DFT results

crystal  space group  system  theory  result
AlRhIrCa2  Imm2  -  r2SCAN  density of electronic states g(E) within roughly 0.4 eV on either side of the Fermi level 0.433 states/eV per atom; isotropic shear modulus μ (Hill approximation) 39.93 GPa; E_VRH 104.5 GPa; ν (Hill average) 0.308; longitudinal wave speed cL in a polycrystal 4.689 km/s; polycrystalline shear wave velocity 2.469 km/s
TaFe4In  F-43m  neutral Fe-on-Ta antisite, 24-atom cell  PBEsol  density of electronic states g(E) within roughly 0.4 eV on either side of the Fermi level 0.824 states/eV per atom; spin polarization P close to the Fermi level -1.49 %; net spin magnetisation per cell 29.98 Bohr magnetons; largest local magnetic moment (spin contribution) 2.849 Bohr magnetons